Calculated properties

r²SCAN run on Cu₂PtLa (R3m, no. 160) finished: average Bader volume per La atom = 22.2 Å^3, average Bader volume per Pt atom = 24.4 Å^3, average Bader volume per Cu atom = 15.6 Å^3
r²SCAN run on LaY2Sn (Cmcm) finished: main component V_zz of the EFG tensor at La = -0.33 ×10²¹ V/m², quadrupole asymmetry parameter for lanthanum = 0.46, La quadrupolar coupling constant C_Q (absolute value) = 1.66 MHz, frequency of the uppermost La NQR line = 0.347 MHz, main component V_zz of the EFG tensor at Sn = 2.62 ×10²¹ V/m², quadrupole asymmetry parameter for tin = 0.61
r²SCAN run on PtSiSb (Pbca) finished: distance between the nearest platinum and silicon atoms = 2.41 Å, distance between the nearest silicon and antimony atoms = 2.61 Å
r2SCAN+rVV10 run on Bi₂CdSrRb₂ (Pmc2₁, no. 26) finished: formation enthalpy = -0.7 eV atom⁻¹
r²SCAN run on AlCu₂LaSi (P4/nmm, no. 129) finished: worst-axis ρ_0λ = 17.2 ×10⁻¹⁶ Ω m²
r²SCAN run on DyFeC2 (Amm2) finished: G = 96.6 GPa, tensile modulus = 240 GPa, Poisson's ratio = 0.24, volumetric mass density = 8.16 g/cm³, bulk modulus B = 145 GPa, Ranganathan–Ostoja-Starzewski anisotropy index = 0.47
r2SCAN+rVV10 run on titanium tetrafluoride (P1̄, no. 2) finished: V/N = 13 A^3/atom
r²SCAN run on NbThN₃ (Cmcm, no. 63) finished: rate of change of the band gap with pressure = -8.0 meV/GPa, calculated volumetric deformation potential of the energy gap = 1.36 eV, calculated direct band gap deformation potential ∂E_g,dir/∂ln V = 1.40 eV, bulk modulus B = 170 GPa
r²SCAN run on CoTi₆N (P1̄, no. 2) finished: formation enthalpy = -0.6 eV atom⁻¹
r2SCAN+rVV10 run on BaAuBi2 (Cmcm) finished: Fermi-level density of states = 0.38 per eV per atom
r²SCAN run on ordered Hf₀.₅Ti₀.₅Zn₂ (Pmmm, no. 47) finished: logarithmic derivative of the magnetic moment with respect to volume = 2.56, bulk modulus B = 114 GPa
r²SCAN run on Mg2Ni3As (P63/mmc) finished: reflectance trough wavelength = 600 nm, R_min at the reflectivity dip = 49 %